Simulation summary

LiTi3Ga4 [P-4m2] by r2SCAN -> energy of formation -0.3 eV/atom
I2O2Sr2Zn [P-3m1, #164] by r2SCAN+rVV10 -> energy of formation -2.0 eV/atom
BiBr6Cs2Tl [R-3, #148] by r2SCAN+rVV10 -> energy of formation -1.4 eV/atom
Al8CaOs4 [I4/mmm, #139] by r2SCAN -> energy of formation -0.4 eV/atom
K2NbVCl6 [C2/m] by r2SCAN+U+rVV10 -> energy of formation -1.7 eV/atom
Br2Mn [P-1, #2] by r2SCAN+U+rVV10 -> energy of formation -1.2 eV/atom; vs lab value: Br2Mn (hexagonal, P-3m1): formation enthalpy = -384.9 kJ/mol (298 K)
AlCo3Fe4 [R-3m, #166] by PBE -> energy of formation -0.2 eV/atom
AsKPb [P63/mmc, #194] by r2SCAN -> energy of formation -0.3 eV/atom
Cu2LaO4Rb [P4/mmm, #123] by r2SCAN -> energy of formation -1.8 eV/atom
S4ThY2 [Cmmm, #65] by r2SCAN -> energy of formation -2.2 eV/atom
CdPbS2 [Cm, #8] by r2SCAN -> energy of formation -0.7 eV/atom
I13In3Li4 [P-43m, #215] by PBE -> energy of formation -0.8 eV/atom
Fe6GaPt [P4/mmm, #123] by r2SCAN -> energy of formation -0.1 eV/atom
AuFePd2 [P4/mmm, #123] by r2SCAN -> energy of formation -0.2 eV/atom
C8O8P2Si2 [P3, #143] by r2SCAN+rVV10 -> energy of formation -1.5 eV/atom
K3NiF6 [C2/m] by r2SCAN+U -> energy of formation -2.6 eV/atom
B2CPd2Y [I4/mmm, #139] by r2SCAN -> energy of formation -0.6 eV/atom
ThIn [P213] by PBEsol -> energy of formation -0.1 eV/atom
ordered Ga0.5Al0.5Te [Pmn21, #31] by r2SCAN -> energy of formation -0.4 eV/atom
AcBrO [P4/nmm, #129] by optB86b-vdW -> energy of formation -3.1 eV/atom
Li2HgCl4 [I-4] by HSEsol -> energy of formation -1.4 eV/atom
Sm3(BO3)S3 [P-1] by r2SCAN -> energy of formation -2.9 eV/atom
Li7N2F [P63mc] by r2SCAN -> energy of formation -0.9 eV/atom
Mg3Zn3Sb4 [P3m1] by r2SCAN -> energy of formation -0.3 eV/atom